Computed values

Compound, Space group, Case, Method, Remark, Result
Ga3 Y1, I4/mmm, -, r2SCAN meta-GGA, doubtful: the cell is unstable against strain in DFT, elastic constant C11 125.5 GPa; elastic constant C12 41.18 GPa; elastic constant C13 57.25 GPa; elastic constant C33 133.1 GPa; elastic constant C44 57.11 GPa
Lu1 Pd2 Sb1, Fm-3m, -, DFT (PBEsol), doubtful: the cell is unstable against strain in DFT, elastic constant C11 114.8 GPa; elastic constant C12 134.9 GPa; elastic constant C44 51.31 GPa
Al1 Pb1 Ti6, P-6m2, -, PET-OMAD-S (machine-learned potential), -, elastic constant C11 87.97 GPa; elastic constant C12 163.9 GPa; elastic constant C13 58.95 GPa; elastic constant C33 193.7 GPa; elastic constant C44 33.38 GPa
Cu2ZnO3, P-3m1, -, MACE-MPA-0 (machine-learned potential), -, elastic constant C11 188.2 GPa; elastic constant C12 206.2 GPa; elastic constant C13 136.0 GPa; elastic constant C33 248.5 GPa; elastic constant C44 -113.4 GPa
H5 Na2 Sc1, P4/mmm, -, N12, doubtful: the cell is unstable against strain in DFT, elastic constant C11 40.18 GPa; elastic constant C12 1.59 GPa; elastic constant C13 2.29 GPa; elastic constant C33 86.84 GPa; elastic constant C44 -6.70 GPa
SiSe2, P-3m1, on the lattice of SiS2, PET-OMat-S+D3(BJ) (machine-learned potential), -, elastic constant C11 225.3 GPa; elastic constant C12 72.78 GPa; elastic constant C13 31.46 GPa; elastic constant C33 72.65 GPa; elastic constant C44 -3.27 GPa
Br1 Cs1 F2, R-3m, using the RbBrF2 cell parameters, r2SCAN meta-GGA, -, elastic constant C11 34.08 GPa; elastic constant C12 36.84 GPa; elastic constant C13 30.96 GPa; elastic constant C33 24.50 GPa; elastic constant C44 -5.05 GPa
Co1 Ru2 Si1, F-43m, -, optPBE-vdW, doubtful: the cell is unstable against strain in DFT, elastic constant C11 169.1 GPa; elastic constant C12 241.2 GPa; elastic constant C44 50.49 GPa
Cu1 Ni2 Sn1, F-43m, -, PET-OMat-S (machine-learned potential), -, elastic constant C11 138.3 GPa; elastic constant C12 151.5 GPa; elastic constant C44 83.30 GPa
YBr3 (yttrium bromide), P6_3/m, -, MACE-MPA-0 (machine-learned potential), doubtful: it relaxed to a cell whose proportions differ from the given one's by over 8%, elastic constant C11 -8.10 GPa; elastic constant C12 17.15 GPa; elastic constant C13 10.50 GPa; elastic constant C33 71.01 GPa; elastic constant C44 13.69 GPa
Lu3 O1, P6_322, -, SevenNet-l3i5 (machine-learned potential), -, elastic constant C11 62.21 GPa; elastic constant C12 103.2 GPa; elastic constant C13 49.43 GPa; elastic constant C33 139.3 GPa; elastic constant C44 8.31 GPa
Ge1 Hg8, I4/mmm, -, PET-MAD-S 1.6 (machine-learned potential), -, elastic constant C11 31.70 GPa; elastic constant C12 29.64 GPa; elastic constant C13 31.37 GPa; elastic constant C33 33.81 GPa; elastic constant C44 -8.20 GPa
Br1 Cd1 P1 Sr1, R3m, -, DFT (PBEsol), -, elastic constant C11 80.37 GPa; elastic constant C12 22.71 GPa; elastic constant C13 7.10 GPa; elastic constant C33 23.59 GPa; elastic constant C44 -0.76 GPa
In3Al2P5, P4/mmm, -, GFN1-xTB (tight binding), -, elastic constant C11 119.8 GPa; elastic constant C12 55.50 GPa; elastic constant C13 10.30 GPa; elastic constant C33 63.57 GPa; elastic constant C44 -12.97 GPa
Pd4 Ti3, I4/mmm, -, DFT (PBEsol), doubtful: the cell is unstable against strain in DFT, elastic constant C11 172.0 GPa; elastic constant C12 187.7 GPa; elastic constant C13 142.5 GPa; elastic constant C33 235.7 GPa; elastic constant C44 81.57 GPa
Fe3 V1, I4/mmm, -, PET-OMat-S (machine-learned potential), doubtful: the cell is unstable against strain in DFT, elastic constant C11 158.9 GPa; elastic constant C12 287.5 GPa; elastic constant C13 146.2 GPa; elastic constant C33 185.9 GPa; elastic constant C44 64.32 GPa
Al4 Ni2 Pt1 Ti1, R3m, -, EAM (force field), -, elastic constant C11 94.09 GPa; elastic constant C12 73.95 GPa; elastic constant C13 47.73 GPa; elastic constant C33 138.0 GPa; elastic constant C44 -10.36 GPa
LiCrTe2, R-3m, -, DFT (PBEsol), doubtful: the cell is unstable against strain in DFT, elastic constant C11 53.76 GPa; elastic constant C12 19.94 GPa; elastic constant C13 22.58 GPa; elastic constant C33 106.2 GPa; elastic constant C44 -8.17 GPa
Cu2SrSe2, P-3m1, -, MACE-MPA-0+D3(BJ) (machine-learned potential), doubtful: the cell is unstable against strain in DFT, elastic constant C11 113.0 GPa; elastic constant C12 49.60 GPa; elastic constant C13 44.04 GPa; elastic constant C33 125.9 GPa; elastic constant C44 -13.82 GPa
La (lanthanum), I4/mmm, -, PET-OMat-S (machine-learned potential), doubtful: the cell is unstable against strain in DFT, elastic constant C11 6.51 GPa; elastic constant C12 58.94 GPa; elastic constant C13 10.67 GPa; elastic constant C33 42.48 GPa; elastic constant C44 14.93 GPa
Ni2Co4Al3, P-3m1, -, SevenNet-l3i5 (machine-learned potential), -, elastic constant C11 280.3 GPa; elastic constant C12 116.5 GPa; elastic constant C13 88.37 GPa; elastic constant C33 348.7 GPa; elastic constant C44 30.76 GPa
MgB6 (magnesium hexaboride), Pm-3m, -, PET-OMat-S (machine-learned potential), doubtful: the cell is unstable against strain in DFT, elastic constant C11 424.5 GPa; elastic constant C12 20.07 GPa; elastic constant C44 -27.55 GPa
Li3 Ru2 Y1, P6/mmm, -, PET-OMat-S (machine-learned potential), -, elastic constant C11 87.89 GPa; elastic constant C12 126.3 GPa; elastic constant C13 31.11 GPa; elastic constant C33 105.5 GPa; elastic constant C44 28.10 GPa
Ag2O, P42/mnm, -, r2SCAN meta-GGA, doubtful: the cell is unstable against strain in DFT, elastic constant C11 125.8 GPa; elastic constant C12 123.0 GPa; elastic constant C13 72.65 GPa; elastic constant C33 109.6 GPa; elastic constant C44 -39.34 GPa
Ag1 Hf2 N3, P-3m1, -, DFT-LDA, doubtful: the cell is unstable against strain in DFT, elastic constant C11 402.0 GPa; elastic constant C12 165.9 GPa; elastic constant C13 116.1 GPa; elastic constant C33 227.9 GPa; elastic constant C44 -50.48 GPa
C1 N1 Ru1 Ti1, R3m, -, SevenNet-0 (machine-learned potential), -, elastic constant C11 346.4 GPa; elastic constant C12 342.8 GPa; elastic constant C13 208.2 GPa; elastic constant C33 307.5 GPa; elastic constant C44 -429.4 GPa
Ba2UCuO6, I4/m, -, DFT (PBEsol), doubtful: the cell is unstable against strain in DFT, elastic constant C11 197.8 GPa; elastic constant C12 92.79 GPa; elastic constant C13 81.82 GPa; elastic constant C33 108.8 GPa; elastic constant C44 -17.48 GPa
Ag2 Ca3 Ga1, P4/mmm, -, DFT (PBEsol), doubtful, elastic constant C11 60.52 GPa; elastic constant C12 38.93 GPa; elastic constant C33 65.13 GPa
Al3 Cu2 Ir1, P4/mmm, -, SevenNet-l3i5 (machine-learned potential), -, elastic constant C11 121.1 GPa; elastic constant C12 130.6 GPa; elastic constant C13 130.0 GPa; elastic constant C33 179.6 GPa; elastic constant C44 51.30 GPa
Ag1 Co2 Cu4 Ru1, R-3m, -, SevenNet-0 (machine-learned potential), -, elastic constant C11 221.2 GPa; elastic constant C12 135.8 GPa; elastic constant C13 110.9 GPa; elastic constant C33 201.7 GPa; elastic constant C44 16.21 GPa
Al1 Fe7, Fm-3m, -, PET-OMat-S (machine-learned potential), -, elastic constant C11 85.58 GPa; elastic constant C12 136.3 GPa; elastic constant C44 75.82 GPa
Pb2Lu2O5, P4/mmm, -, HSE06 hybrid DFT, doubtful: the cell is unstable against strain in DFT, elastic constant C11 106.1 GPa; elastic constant C12 206.3 GPa; elastic constant C13 69.47 GPa; elastic constant C33 134.8 GPa; elastic constant C44 23.94 GPa